First-principles data

According to r2SCAN+rVV10, SnS [Cmcm] has a hole density of states mass of 2.6 m_e, an effective density of valence states at 300 K of 1.1e+20 per cm³ and a distance to the next valence band of 1.07 eV.
At the r2SCAN+rVV10 level, BaPtBr5 [C2/c] shows a states at the Fermi level of 0.030 per eV per atom.